PET-OMAD-S (machine-learned potential) predicts that AgCuHgSnSe4 (I-4) has a lowest zone-center optical phonon frequency (negative if imaginary) of 26.48 cm⁻¹, an average lattice thermal conductivity at 300 K of 0.908 W m⁻¹ K⁻¹, a lattice thermal conductivity perpendicular to the c axis at 300 K of 0.940 W m⁻¹ K⁻¹, a c-axis κ_lat at 300 K of 0.842 W m⁻¹ K⁻¹ and a mean phonon thermal conductivity κph at 300 K, excluding phonon-isotope scattering of 0.910 W m⁻¹ K⁻¹. BEEF-vdW gives BaCdCu₂Zn (F222) an average volume per atom of 23.4 A^3/atom.